r2SCAN+rVV10 predicts that Hf3ZrO8 (Amm2) (remark: doubtful) has a harmonic average of the effective mass of holes over crystal directions of 1.157 m₀.

PBEsol gives Li8SiGeO8 (Amm2) (+0.8% uniaxial deformation along [010]) a harmonic average of the effective mass of holes over crystal directions of 2.721 m₀, an E_strain of 0.180 meV per atom and a uniaxial stress (+ tensile, − compressive) of 1.147 GPa.